First-principles data

## Ta2FeIr9 (P4/mmm, No. 123)
r2SCAN meta-GGA results
abs(m_spin) on Fe (SOC): 3.35 Bohr magnetons

## RbCrSe2 (R-3m, No. 166)
r2SCAN+rVV10 results
ab-plane hole mass: 1.4 m0
hole eff. mass (c direction): 6.4 m0

## Li2TiIr2ZnGa2 (P-4m2, No. 115)
r2SCAN meta-GGA results
Ga 4s orbital occupancy per atom: 1.3
Ga 4s-band center vs. EF (occupied states): -7.25 eV
Ga 4p orbital occupancy per atom: 2.7
Ga 4p-band center vs. EF (occupied states): -3.34 eV

## Ru2TaSn (I4/mmm)
r2SCAN meta-GGA results
mean imaginary part of the interband dielectric function from 800 to 2500 nm: 6.1

## C8H12ClN3O3S (P21, No. 4)
r2SCAN+rVV10 results
enthalpy of formation: -0.35 eV per atom

## BaAg2SiTeS3 (Cm)
r2SCAN+rVV10 results
Ag 4d orbital occupancy per atom: 9.9
VBM-referenced center of mass of the occupied Ag 4d partial DOS: -4.03 eV
Ba 5p orbital occupancy per atom: 6.0
VBM-referenced center of mass of the occupied Ba 5p partial DOS: -13.52 eV
Si 3p orbital occupancy per atom: 2.3
Te 5s orbital occupancy per atom: 1.8

## SrSnS3 (Cmcm, No. 63)
HSE06 hybrid DFT results
computed bandgap: 1.08 eV

## BaLa3In2 (Pm)
r2SCAN meta-GGA results
shear modulus G: 16.9 GPa
modulus of elasticity in tension: 43.3 GPa
Poisson ratio (ν): 0.28
ρ: 6.20 g/cm^3
bulk modulus (K): 32.0 GPa
Ranganathan–Ostoja-Starzewski anisotropy index: 0.28

## YMgCuIn (F-43m, No. 216)
r2SCAN meta-GGA results
ε′(633 nm): 2.8
ε″(633 nm): 13

## La2MgAg4Sn3 (P-4m2, No. 115)
r2SCAN meta-GGA results
mean imaginary part of the interband dielectric function from 800 to 2500 nm: 30

## Au4Zn3Ga (I4/mmm, No. 139)
r2SCAN meta-GGA results
DOS at the Fermi level: 0.22 per eV per atom

## Li17Ag3Sn6 (P31m, No. 157)
r2SCAN meta-GGA results
shortest Ag–Sn bond length: 2.72 angstrom
shortest Li–Sn bond length: 2.74 angstrom
Li–Li nearest-neighbor distance: 2.76 angstrom
shortest Li–Ag bond length: 2.77 angstrom

## CuTiF6 (I4/mmm, No. 139)
r2SCAN shifted to the HSE06 gap results
static index of refraction (electronic only): 1.50
high-frequency dielectric constant ε∞: 2.25
real part of the complex refractive index at 589 nm: 1.51
static electronic birefringence: 0.005
optical birefringence at 589 nm: 0.003
νd: 49

## Mg2RhSi (P63/mmc, No. 194)
r2SCAN meta-GGA results
Rh 4d orbital occupancy per atom: 8.7
Rh 4d-band center vs. EF (occupied states): -2.94 eV
Si 3p orbital occupancy per atom: 3.5
Si 3p-band center vs. EF (occupied states): -3.34 eV

## Mg3Ni2Ga (Fd-3m, No. 227)
r2SCAN meta-GGA results
DOS at the Fermi level: 0.42 per eV per atom

## CdFe2PaO6 (P1, No. 1)
r2SCAN+U results
shortest Fe–O bond length: 1.98 angstrom
shortest Pa–O bond length: 2.15 angstrom
shortest Cd–O bond length: 2.23 angstrom